Simulation summary

Formula	Symmetry	Case	Theory	Shortest C–O separation, defect charge +4 [angstrom]	Shortest C–O separation, defect charge +2 [angstrom]	Shortest C–O separation, defect charge 0 [angstrom]
HfO2	P42/nmc	interstitial C	DD-RSH-CAM	1.35	1.27	1.41